Simulation summary

PET-OMat-S (machine-learned potential) predicts that ordered ScTe0.5Se1.5 (P1, triclinic) (-4.5% isotropic strain within the (010) plane) has a minimum optical phonon frequency ω_min at the Γ point (imaginary modes negative) of 42.03 1/cm.
DFT (r2SCAN) gives Ni4Fe3Ge (P4/mmm, tetragonal) (pressurized to 8 GPa) a minimum optical phonon frequency ω_min at the Γ point (imaginary modes negative) of 140.3 1/cm.
DFT (PBEsol) gives TaScMg (I4mm, tetragonal) (fixed MgScZr cell) a minimum optical phonon frequency ω_min at the Γ point (imaginary modes negative) of 157.8 1/cm.
hybrid DFT (HSE06) gives TaRbF3 (Pm-3m, cubic) (-0.75% isotropic strain within the (001) plane) a minimum optical phonon frequency ω_min at the Γ point (imaginary modes negative) of 71.51 1/cm.
hybrid DFT (HSE06) predicts that ordered Sn0.25Ge0.125Si0.625 (P3m1, trigonal) has a minimum optical phonon frequency ω_min at the Γ point (imaginary modes negative) of 50.16 1/cm.
DFT (r2SCAN) predicts that WSnSrO6 (P312, trigonal) has a minimum optical phonon frequency ω_min at the Γ point (imaginary modes negative) of 75.63 1/cm, an average high-frequency dielectric constant of 3.851, a static refractive index n(0) averaged over directions of 1.962 and a signed birefringence (n_ε − n_ω) of -0.295.
MACE-MPA-0+D3(BJ) (machine-learned potential) gives Ta2MgO6 (P42/mnm, tetragonal) (+1.6% strain along the [110] axis, no transverse cell relaxation) a minimum optical phonon frequency ω_min at the Γ point (imaginary modes negative) of 11.22 1/cm.
hybrid DFT (HSE06) gives PtCu3 (Pm-3m) a minimum optical phonon frequency ω_min at the Γ point (imaginary modes negative) of 138.8 1/cm.